First-principles data

| crystal | case | method | remark | energy of the crystal that it was cut from relative to the bulk monoclinic (P21/c) phase [meV per cation] |
|---|---|---|---|---|
| free-standing (001) slab of tetragonal (P42/nmc) Hf0.5Zr0.5O2 with 2 cation layers | 3.6 x 3.6 x 5.2 Å reference cell for hkl, interleaved Hf and Zr planes, top and bottom surfaces each with 2 H2O adsorbed per 26 Å² cell | one-shot HSE06 on r2SCAN+rVV10 orbitals and geometries | not checked against measurements | 125.5 |
| slab model of the orthorhombic Pca21 HfO2 (011) surface (free-standing, 3 cation layers) | polar axis along c, clean surfaces, labeled by the as-cut polarization | HSE06 on r2SCAN+rVV10 geometries | not checked against measurements | 72.4 |
| free-standing (001) slab of antipolar orthorhombic (Pbca) ZrO2 with 2 cation layers | indexing cell: 10.1 × 5.3 × 5.1 Å, adsorbates: none | LDA on r2SCAN+rVV10 geometries | not checked against measurements | 26.4 |